First-principles data

Crystal & Method & Result \\
\hline
gas-phase silylation YCp3 + SiH4 → Y(SiH3)Cp2 + CpH & ωB97X-D3(BJ) & distance between the Y and C atoms of the reacting bond in the first reactant 2.64 Å; first-reactant Mayer bond order for the Y–C bond that undergoes reaction 1.49; atomic charge of Y in the first reactant from Hirshfeld population analysis 0.56 e; length of the reacting H–Si bond in the second reactant 1.48 Å; MBO of the reacting H–Si bond in reactant 2 0.96 \\
the gas-phase ligand exchange YCl3 + Zn(C2H5)2 → Y(C2H5)Cl2 + Zn(C2H5)Cl & ωB97X-D3(BJ) & d(Y–C) of the new bond in the first product 2.28 Å; Mayer bond order (MBO) of the newly formed Y–C bond in the first product 0.93; Hirshfeld charge of Y in the first product 0.78 e; length of the newly formed Zn–Cl bond in the second product 2.11 Å; second-product Mayer bond order for the newly created Zn–Cl bond 1.02; Hirshfeld partial charge q(Zn) in the second product 0.50 e \\